Computed values

With HSE06 ΔSCF on r2SCAN+rVV10 geometries, we obtain for a surface O atom (bonded to Ti, and to Ti of the adsorbate; 0.4 Å above the adsorbate-free surface's top heavy atom) beside the adsorbed product of the step O-H* + TiCl4 → O-TiCl3* + HCl on hydroxyl-covered anatase TiO₂(001) with a terminal OH density of 4.7 × 10¹⁴ cm⁻² (adsorbed at an areal density of 0.78/nm²) (remark: its lab check passed, but had no case like this; the real surface's full reconstruction is left out; the product may have lower forms) an O 1s BE (vs. E_vac of the adsorbate-free surface, one-point calibration to experiment) of 535.72 eV and an O 1s binding energy shift relative to the substrate peak of -0.03 eV. With PBEsol ΔSCF on r2SCAN+rVV10 geometries, we obtain for an O atom (bonded to H and C; donating an H bond to O) of intact adsorbed hexafluoroacetylacetone (enol) on p(2×2) asymmetric-dimer reconstruction of clean Ge(100) (adsorbed at an areal density of 0.78/nm²) (remark: its lab check passed, but had no case like this) an O 1s BE (vs. E_vac of the adsorbate-free surface, one-point calibration to experiment) of 537.25 eV. Calculations on an O atom (bonded to 2 Al at 1.70 to 1.74 Å with an angle of 126°; 4.0 Å into the amorphous Al2O3 from the electrode's outer plane) in a stack of amorphous Al2O3 between TaN(001) electrodes with PBEsol ΔSCF on r2SCAN geometries (remark: atoms' shifts narrowly missed their lab check; one small model of the interface; the stack has a lower, rebuilt form; the oxide's binding energies are probably too high) yield an O 1s BE (vs. EF, calibrated to one measured line) of 531.71 eV. With r2SCAN ΔSCF on r2SCAN+rVV10 geometries, we obtain for an O atom (in C4H10O2P; bonded to H and P, and to W of the surface) of reacted BuPO3H2 (split into C4H10O2P (on W) and OH (on W)) on adsorbate-free W(110) (adsorbed at an areal density of 0.67/nm²) (remark: its lab check passed, but had no case like this; other products may be lower) an O 1s binding energy (referenced to the Fermi level, calibrated to one measured line) of 533.05 eV. With HSE06 ΔSCF on r2SCAN+rVV10 geometries, we obtain for a surface O atom (bonded to 2 Hf, and to Ga of the adsorbate; 0.7 Å below the adsorbate-free surface's top heavy atom) beside the adsorbed product of the step O-H* + GaEt3 → O-GaEt2* + C2H6 on hydroxylated monoclinic HfO₂(1̄11) surface (2.3 terminal OH/nm², 2.3 bridging OH/nm²) (adsorbed at an areal density of 0.76/nm²) (remark: its lab check passed, but had no case like this; the product may have lower forms) an O 1s BE (vs. E_vac of the adsorbate-free surface, one-point calibration to experiment) of 534.99 eV and an O 1s binding energy shift relative to the substrate peak of -0.20 eV. Calculations on an O atom (bonded to 2 O) of intact adsorbed O3 on bare Cu(100) (coverage 0.99 per nm²) with r2SCAN ΔSCF on r2SCAN+rVV10 geometries (remark: at best metastable, as a reacted form is lower) yield an O 1s binding energy (referenced to the Fermi level, calibrated to one measured line) of 532.26 eV. With PBEsol ΔSCF on r2SCAN+rVV10 geometries, we obtain for an O atom (bonded to C and Ir; one of 3 alike) of intact adsorbed Ir(acac)3 on adsorbate-free Ir(111) (adsorbed at an areal density of 0.63/nm²) (remark: its lab check passed, but had no case like this; a charge-transfer final state, so the main line may lie higher) an O 1s binding energy (referenced to the Fermi level, calibrated to one measured line) of 532.05 eV. With LAK ΔSCF on r2SCAN geometries, we obtain for an O atom (bonded to 2 Zr at 2.06 to 2.49 Å and 2 Hf at 2.16 to 2.23 Å; 2.3 Å from the defect's centre; 4.3 Å into the orthorhombic Hf0.5Zr0.5O2 from the electrode's outer plane that the polarization points towards) at an O vacancy (2.1 Å into the orthorhombic Hf0.5Zr0.5O2 from the electrode's outer plane that the polarization points towards) in a stack of orthorhombic-phase Hf₀.₅Zr₀.₅O₂ layer contacted on both sides by W(001), with oxygen added at 6.0 atoms nm⁻² (remark: atoms' shifts narrowly missed their lab check; one small model of the interface; the stack has a lower, rebuilt form; the oxide's binding energies are probably too high) an O 1s BE (vs. EF, calibrated to one measured line) of 531.23 eV. Calculations on a surface O atom (bonded to 2 Ga, and to Ga of the adsorbate; 0.1 Å below the adsorbate-free surface's top heavy atom) beside reacted GaEt3 (split into C4H10Ga (on O) and C2H5 (on Ga)) on bare (010)-oriented β-Ga₂O₃ surface (adsorbed at an areal density of 0.73/nm²) with r2SCAN ΔSCF on r2SCAN+rVV10 geometries (remark: its lab check passed, but had no case like this; the surface is metastable, as it has a lower form; other products may be lower) yield an O 1s BE (vs. E_vac of the adsorbate-free surface, one-point calibration to experiment) of 536.34 eV, an O 1s binding energy shift relative to the substrate peak of 0.00 eV, an O 1s CLS in the initial-state approximation, relative to the substrate peak of 0.07 eV and an O 1s core-level shift from the substrate line (final-state part only) of -0.07 eV. Calculations on a surface O atom (bonded to 3 Al, and to Si of the adsorbate; 0.2 Å below the adsorbate-free surface's top heavy atom) beside the adsorbed product of the step SiCl3* → SiCl2* + Cl* (earlier: Si2Cl6 dissociates at its bond to SiCl3; SiCl3 = trichlorosilyl) on clean α-Al₂O₃(0001) surface (adsorbed at an areal density of 0.73/nm²) with r2SCAN ΔSCF on r2SCAN+rVV10 geometries (remark: its lab check passed, but had no case like this; the product may have lower forms) yield an O 1s BE (vs. E_vac of the adsorbate-free surface, one-point calibration to experiment) of 537.57 eV, an O 1s binding energy shift relative to the substrate peak of 2.23 eV, an O 1s CLS in the initial-state approximation, relative to the substrate peak of 2.14 eV and an O 1s core-level shift from the substrate line (final-state part only) of 0.09 eV. With PBEsol ΔSCF on r2SCAN+rVV10 geometries, we obtain for an O atom (bonded to C and Ti, and to Si of the surface; one of 2 alike) of intact adsorbed Ti(OiPr)4 on clean NiSi(010) (Pnma setting, b the shortest axis) (adsorbed at an areal density of 0.44/nm²) (remark: its lab check passed, but had no case like this; the thin slab distorts; the surface is metastable, as it has a lower form; partly dissociated, with a bond stretched by over 18%) an O 1s binding energy (referenced to the Fermi level, calibrated to one measured line) of 532.32 eV. With PBEsol ΔSCF on r2SCAN+rVV10 geometries, we obtain for a surface O atom (bonded to Zn and Ga, and to Hf of the adsorbate; 0.5 Å below the adsorbate-free surface's top heavy atom) beside reacted Hf(NEtMe)4 (turned into C12H33HfN4 (with H from the slab, on Ga and O)) on amorphous InGaZnO4 with 6.9 OH per nm² (coverage 0.43 per nm²) (remark: its lab check passed, but had no case like this; one small patch, and a learned potential made the glass; the surface is metastable, as it has a lower form; other products may be lower) an O 1s BE (vs. E_vac of the adsorbate-free surface, one-point calibration to experiment) of 534.56 eV and an O 1s binding energy shift relative to the substrate peak of -0.08 eV. With HSE06 ΔSCF on r2SCAN+rVV10 geometries, we obtain for a surface O atom (bonded to 2 Sn, and to Sn of the adsorbate; 0.6 Å below the adsorbate-free surface's top heavy atom) beside the adsorbed product of the step (O)2Sn(NMe2)2* + H2O → (O)2Sn(NMe2)(OH)* + HNMe2 (earlier: Sn(NMe2)4 binds at O-H and loses NMe2 as HNMe2, then the grafted group loses NMe2 as HNMe2 to another O-H) on hydroxylated rutile SnO₂(110) with terminal OH groups at 4.7 per nm² and bridging OH groups at 4.7 per nm² (adsorbed at an areal density of 0.78/nm²) (remark: its lab check passed, but had no case like this; one NMe2 had taken a further hydrogen beforehand, which the equation doesn't show; the product may have lower forms) an O 1s BE (vs. E_vac of the adsorbate-free surface, one-point calibration to experiment) of 536.20 eV and an O 1s binding energy shift relative to the substrate peak of 0.17 eV. With PBEsol ΔSCF on r2SCAN+rVV10 geometries, we obtain for an O atom (in CHO2; bonded to C; accepting 2 H bonds from O) of reacted HCOOH (split into CHO2 (on Zn) and H (on O)) on hydroxylated wurtzite ZnO(101̄0) bearing terminal OH, bridging OH and H₂O at 3.0, 3.0 and 3.0 per nm² respectively (adsorbed at an areal density of 0.75/nm²) (remark: other products may be lower) an O 1s BE (vs. E_vac of the adsorbate-free surface, one-point calibration to experiment) of 536.62 eV and an O 1s binding energy shift relative to the substrate peak of 1.58 eV. With PBEsol ΔSCF on r2SCAN+rVV10 geometries, we obtain for an O atom (bonded to Ru) of intact adsorbed RuO4 on adsorbate-free Pd(111) (adsorbed at an areal density of 0.95/nm²) (remark: its lab check passed, but had no case like this; a charge-transfer final state, so the main line may lie higher) an O 1s binding energy (referenced to the Fermi level, calibrated to one measured line) of 529.26 eV. With PBEsol ΔSCF on r2SCAN+rVV10 geometries, we obtain for an O atom (bonded to H and C, and to Ga of the surface) of intact adsorbed iPrOH on clean (110)-oriented GaAs surface (adsorbed at an areal density of 0.74/nm²) (remark: its lab check passed, but had no case like this) an O 1s BE (vs. E_vac of the adsorbate-free surface, one-point calibration to experiment) of 538.19 eV. With PBEsol ΔSCF on r2SCAN+rVV10 geometries, we obtain for an O atom (in C4H10AlO; bonded to C and Al; accepting 2 H bonds from O) of the adsorbed product of the step O-H* + AlMe2(OiPr) → O-AlMe(OiPr)* + CH4 on non-crystalline SiO₂ carrying 4.1 OH per nm² of surface (adsorbed at an areal density of 0.69/nm²) (remark: its lab check passed, but had no case like this; one small patch, and a learned potential made the glass; the surface is metastable, as it has a lower form; the product may have lower forms) an O 1s BE (vs. E_vac of the adsorbate-free surface, one-point calibration to experiment) of 537.18 eV and an O 1s binding energy shift relative to the substrate peak of -0.98 eV. Calculations on the mean line of the regular O atoms inside the amorphous HfO2 in a stack of HfO2/SiO2 on Si0.5Ge0.5(001) strained to Si with r2SCAN ΔSCF on HSE06 geometries (remark: one small model of the interface; the alloy is an ordered stand-in; includes this model's interface dipole) yield an oxygen 1s core-electron binding energy (ref. Si₀.₅Ge₀.₅ VBM, single-line experimental calibration) of 531.35 eV. Calculations on an O atom (bonded to N of the surface) of reacted O3 (split into H2NO (with NH2 from the slab, with no bond to the surface) and O2 (on Ga)) on GaN(101̄0) slab with each top Ga terminated by a single NH₂ and each top N by a single H (adsorbed at an areal density of 1.01/nm²) with r2SCAN ΔSCF on r2SCAN+rVV10 geometries (remark: its lab check passed, but had no case like this; other products may be lower; less sure, as electrons probably drifted into a level that the hole pulls down) yield an O 1s BE (vs. E_vac of the adsorbate-free surface, one-point calibration to experiment) of 537.02 eV. With PBEsol ΔSCF on r2SCAN+rVV10 geometries, we obtain for an O atom (in OH; bonded to H, and to Pt of the surface; accepting an H bond from O) of reacted H2O2 (split into 2 × OH (on Pt)) on adsorbate-free Pt(111) (adsorbed at an areal density of 0.94/nm²) (remark: other products may be lower) an O 1s binding energy (referenced to the Fermi level, calibrated to one measured line) of 530.04 eV. With PBEsol ΔSCF on r2SCAN+rVV10 geometries, we obtain for a surface O atom (bonded to 2 Zr, and to Zr of the adsorbate; 0.3 Å below the adsorbate-free surface's top heavy atom; one of 2 alike) beside the adsorbed product of the step O-H* + (O)2Zr(C5H5)(NMe2)* → (O)3Zr(C5H5)* + HNMe2 (earlier: ZrCp(NMe2)3 binds at O-H and loses NMe2 as HNMe2, then the grafted group loses NMe2 as HNMe2 to another O-H) on hydroxylated (1̄11) surface of monoclinic ZrO₂ with 4.5 bridging OH groups per nm² (adsorbed at an areal density of 0.75/nm²) (remark: its lab check passed, but had no case like this; the product may have lower forms) an O 1s BE (vs. E_vac of the adsorbate-free surface, one-point calibration to experiment) of 534.99 eV and an O 1s binding energy shift relative to the substrate peak of 0.16 eV. Calculations on a surface O atom (bonded to Al, and to Al of the adsorbate; 0.1 Å below the adsorbate-free surface's top heavy atom) beside intact adsorbed AlCl3 on AlN(101̄0) slab with each top Al terminated by a single OH and each top N by a single H (adsorbed at an areal density of 1.08/nm²) with HSE06 ΔSCF on r2SCAN+rVV10 geometries (remark: its lab check passed, but had no case like this; the surface is metastable, as it has a lower form; a bond of the surface opens) yield an O 1s BE (vs. E_vac of the adsorbate-free surface, one-point calibration to experiment) of 534.62 eV. With RPBE ΔSCF on r2SCAN+rVV10 geometries, we obtain for an O atom (bonded to C and Si) of intact adsorbed Si(nPr)(OMe)3 on (0001) face of ruthenium with 25% of its hcp hollows filled by oxygen in a 2×2 superstructure (adsorbed at an areal density of 0.57/nm²) (remark: its lab check passed, but had no case like this) an O 1s binding energy (referenced to the Fermi level, calibrated to one measured line) of 532.67 eV. Calculations on an O atom (in ClMoO2; bonded to Mo, and to 2 Mo of the surface) of the adsorbed product of the step MoO2Cl2 → MoO2Cl* + Cl* on 0.5 ML O(3-fold hollow)/Mo(110)-(2×1) (adsorbed at an areal density of 0.89/nm²) with RPBE ΔSCF on r2SCAN+rVV10 geometries (remark: its lab check passed, but had no case like this; the product may have lower forms) yield an O 1s binding energy (referenced to the Fermi level, calibrated to one measured line) of 530.48 eV. With HSE06 ΔSCF on r2SCAN+rVV10 geometries, we obtain for a surface O atom (bonded to 3 Cu, and to Al of the adsorbate; 0.4 Å below the adsorbate-free surface's top heavy atom) beside reacted AlMe2(OiPr) (split into C4H10AlO (on Cu and O) and CH3 (on O)) on bare Cu2O(111) (coverage 0.81 per nm²) (remark: its lab check passed, but had no case like this; another termination may be more stable; the surface is metastable, as it has a lower form; includes a rearrangement of the slab; other products may be lower) an O 1s BE (vs. E_vac of the adsorbate-free surface, one-point calibration to experiment) of 535.80 eV and an O 1s binding energy shift relative to the substrate peak of 0.13 eV. Calculations on an O atom (bonded to H and C, and to Zn of the surface; donating an H bond to S) of intact adsorbed EtOH on bare zinc-blende ZnS(110) (adsorbed at an areal density of 0.82/nm²) with r2SCAN ΔSCF on r2SCAN+rVV10 geometries (remark: its lab check passed, but had no case like this) yield an O 1s BE (vs. E_vac of the adsorbate-free surface, one-point calibration to experiment) of 538.68 eV. With r2SCAN ΔSCF on r2SCAN+rVV10 geometries, we obtain for a surface O atom (bonded to H and 2 La; accepting an H bond from O, donating an H bond to Cl; level with the adsorbate-free surface's top heavy atom) beside reacted SiHCl3 (split into Cl2HSi (on O) and Cl (on La)) on hydroxylated hexagonal La2O3(0001), with 10.0 OH per nm² (coverage 0.83 per nm²) (remark: its lab check passed, but had no case like this; one of several forms of this termination; the surface is metastable, as it has a lower form; other products may be lower; a little less sure, as it converged slowly) an O 1s BE (vs. E_vac of the adsorbate-free surface, one-point calibration to experiment) of 534.55 eV. Calculations on a surface O atom (bonded to Si, and to Ta of the adsorbate; accepting an H bond from N; level with the adsorbate-free surface's top heavy atom) beside intact adsorbed TaCl5 on β-Si₃N₄(0001) (6.0 OH/nm², 6.0 NH/nm²) (adsorbed at an areal density of 0.67/nm²) with HSE06 ΔSCF on r2SCAN+rVV10 geometries (remark: its lab check passed, but had no case like this; the surface is metastable, as it has a lower form; a bond of the surface opens) yield an O 1s BE (vs. E_vac of the adsorbate-free surface, one-point calibration to experiment) of 536.62 eV. Calculations on an O atom (in C8H20N2OTa; bonded to H and Ta) of the adsorbed product of the step O-Ta(NtBu)(NEt2)2* + H2O → O-Ta(NtBu)(NEt2)(OH)* + HNEt2 (earlier: Ta(NtBu)(NEt2)3 binds at O-H and loses NEt2 as HNEt2) on non-crystalline Ta₂O₅ carrying 4.7 OH per nm² of surface (adsorbed at an areal density of 0.79/nm²) with PBEsol ΔSCF on r2SCAN+rVV10 geometries (remark: its lab check passed, but had no case like this; one small patch, and a learned potential made the glass; the surface is metastable, as it has a lower form; the product may have lower forms) yield an O 1s BE (vs. E_vac of the adsorbate-free surface, one-point calibration to experiment) of 536.95 eV and an O 1s binding energy shift relative to the substrate peak of 1.60 eV. With HSE06 ΔSCF on r2SCAN+rVV10 geometries, we obtain for a surface O atom (bonded to H and 3 Mg, and to Zn of the adsorbate; donating an H bond to O; 0.2 Å above the adsorbate-free surface's top heavy atom) beside intact adsorbed ZnEt2 on hydroxylated MgO(111), with 13.1 bridging OH per nm² (coverage 1.09 per nm²) (remark: its lab check passed, but had no case like this) an O 1s BE (vs. E_vac of the adsorbate-free surface, one-point calibration to experiment) of 534.17 eV and an O 1s binding energy shift relative to the substrate peak of 2.08 eV. Calculations on an O atom (bonded to 1 H at 0.97 Å, 1 Ti at 2.06 Å and 1 Ta at 2.13 Å; bonded to the added H; 2.0 Å into the amorphous Ta2O5 from the electrode's outer plane) at interstitial H (2.4 Å into the amorphous Ta2O5 from the electrode's outer plane) in a stack of amorphous Ta₂O₅ film with TiN(001) top and bottom electrodes and 5.2 × 10¹⁴ cm⁻² of extra oxygen with r2SCAN ΔSCF (remark: atoms' shifts narrowly missed their lab check; one small model of the interface; the oxide's binding energies are probably too high) yield an O 1s BE (vs. EF, calibrated to one measured line) of 531.63 eV. Calculations on an O atom (bonded to 3 Al of the surface) of reacted H2O2 (split into H2O (on Al) and O (on Al)) on adsorbate-free Al(111) (adsorbed at an areal density of 0.91/nm²) with r2SCAN ΔSCF on r2SCAN+rVV10 geometries (remark: its lab check passed, but had no case like this; other products may be lower) yield an O 1s binding energy (referenced to the Fermi level, calibrated to one measured line) of 531.04 eV.